r2SCAN meta-GGA predicts that delta-strontium metasilicate has a constant-volume specific heat capacity at 298 K of 0.528 J g⁻¹ K⁻¹. r2SCAN meta-GGA gives Ba2Ru3O8 in C2/m, No. 12 a constant-volume specific heat capacity at 298 K of 0.363 J g⁻¹ K⁻¹. r2SCAN meta-GGA predicts that caesium hypophosphite (CsH2PO2) in Pnma, No. 62 has a constant-volume specific heat capacity at 298 K of 0.446 J g⁻¹ K⁻¹. r²SCAN+rVV10 predicts that Ga5As3Se3 in Pmm2, No. 25 has a constant-volume specific heat capacity at 298 K of 0.316 J g⁻¹ K⁻¹. r2SCAN meta-GGA predicts that InPO4·H2O in P-1, No. 2 has a constant-volume specific heat capacity at 298 K of 0.578 J g⁻¹ K⁻¹. r2SCAN meta-GGA predicts that α-sodium monouranate has a constant-volume specific heat capacity at 298 K of 0.414 J g⁻¹ K⁻¹. r2SCAN meta-GGA predicts that Na5GdMo4O16 in I41/a has a constant-volume specific heat capacity at 298 K of 0.548 J g⁻¹ K⁻¹. r2SCAN meta-GGA predicts that K3BaCu7S6 in C2/m has a constant-volume specific heat capacity at 298 K of 0.447 J g⁻¹ K⁻¹. r²SCAN+rVV10 predicts that CuSc5Te8 in F-43m, No. 216 has a constant-volume specific heat capacity at 298 K of 0.256 J g⁻¹ K⁻¹. r2SCAN meta-GGA predicts that Cs2PdF6 in Fm-3m has a constant-volume specific heat capacity at 298 K of 0.397 J g⁻¹ K⁻¹. r2SCAN meta-GGA predicts that Ag5(PO4)Te in P4/nmm has a constant-volume specific heat capacity at 298 K of 0.297 J g⁻¹ K⁻¹. r2SCAN meta-GGA predicts that La4Al2O9 in P21/c, No. 14 has a constant-volume specific heat capacity at 298 K of 0.388 J g⁻¹ K⁻¹. r²SCAN+U gives MnP2O6 in C2/c a constant-volume specific heat capacity at 298 K of 0.676 J g⁻¹ K⁻¹. r²SCAN+U gives cerous phosphate (CePO4) in P6222, No. 180 a constant-volume specific heat capacity at 298 K of 0.433 J g⁻¹ K⁻¹. r²SCAN+rVV10 predicts that BaSrZnP2 in Cmc21, No. 36 has a constant-volume specific heat capacity at 298 K of 0.334 J g⁻¹ K⁻¹. r2SCAN meta-GGA gives hexagonal gadolinium trihydroxide a constant-volume specific heat capacity at 298 K of 0.533 J g⁻¹ K⁻¹. r2SCAN meta-GGA gives chopinite Mg3(PO4)2 in P21/c a constant-volume specific heat capacity at 298 K of 0.797 J g⁻¹ K⁻¹. r2SCAN meta-GGA gives NH4LiBeF4 in Pna21 a constant-volume specific heat capacity at 298 K of 1.40 J g⁻¹ K⁻¹. r²SCAN+rVV10 predicts that alpha-dirubidium telluride in Pnma, No. 62 has a constant-volume specific heat capacity at 298 K of 0.248 J g⁻¹ K⁻¹. r2SCAN meta-GGA gives BeSnN2 in I-42d, No. 122 a constant-volume specific heat capacity at 298 K of 0.417 J g⁻¹ K⁻¹. r²SCAN+rVV10 gives zinc-blende magnesium telluride a constant-volume specific heat capacity at 298 K of 0.308 J g⁻¹ K⁻¹. r2SCAN meta-GGA predicts that Ag2Cu2TiS4 in I-42m, No. 121 has a constant-volume specific heat capacity at 298 K of 0.394 J g⁻¹ K⁻¹. r2SCAN meta-GGA gives AgBS2 in P21, No. 4 a constant-volume specific heat capacity at 298 K of 0.437 J g⁻¹ K⁻¹. r²SCAN+rVV10 predicts that TlErSe2 in R-3m, No. 166 has a constant-volume specific heat capacity at 298 K of 0.184 J g⁻¹ K⁻¹.